Q: What does r2SCAN+rVV10 give for the reaction Y-O + H2O → Y-OH + H-O of one molecule with one Y-O bond in Y2Si2O7 in the amorphous state (at one 2.19 Å bond picked as typical, with the attacked Y bonded to 7 O, and the leaving O to 1 Si and 2 Y at angles of 108° and 141° to the bond, with the molecule beside it, before it reacts) (remark: a learned potential made the glass; other bonds change too)?
A: The Bader charge of the attacked Y is 2.30 e, the Bader charge of the leaving O is -1.54 e, the Bader charge of the molecule's O is -1.33 e and the Bader charge of the transferred H is 0.66 e.

Task: estimate the PBE0-D3(BJ)//ωB97X-D3(BJ) result for the gas-phase dissociative ionization e⁻ + Ga(NMe2)3 → Ga(NMe2)2 + NMe2⁺ + 2 e⁻ (remark: not checked against measurements; a ground state's spin is unsure; the ion is taken intact, though it has a lower isomer).
Answer: thermochemical threshold energy at 0 K 11.68 eV

Task: estimate the scalar-relativistic r2SCAN result for a neutral Sc atom interacting with a neutral Fe atom in vacuum (lowest electronic state found, unrestricted calculation).
Answer: net number of unpaired spins (0.6 Å apart) 1, net number of unpaired spins (0.7 Å apart) 1, net number of unpaired spins (0.8 Å apart) 1, net number of unpaired spins (0.9 Å apart) 1, net number of unpaired spins (1 Å apart) 1 and net number of unpaired spins (1.1 Å apart) 1

Q: What does HSE06 ΔSCF on r2SCAN+rVV10 geometries give for an F atom (bonded to Ge; accepting an H bond from O; one of 4 alike) of intact adsorbed GeF4 on hydroxyl-covered (0001) face of alpha-Al2O3 bearing 15.3 bridged OH groups per square nanometre (at a coverage of 0.73/nm²) (remark: its lab check passed, but had no case like this)?
A: The core-level F 1s binding energy (from the vacuum level of the adsorbate-free surface, calibrated to one measured line) is 689.96 eV.